Computed values

With HSE06@PBE, we obtain for zinc silicon nitride (No. 156) (biaxially strained by +2% in the (0001) plane) a calculated energy band gap of 2.1 eV. In the lab, unstrained SiC (3C, F-43m) shows a band gap of 2.39 eV. Calculations on 3C-silicon carbide (ε_[110] = +2.4%, uniaxial) with MS2 yield a calculated energy band gap of 1.4 eV.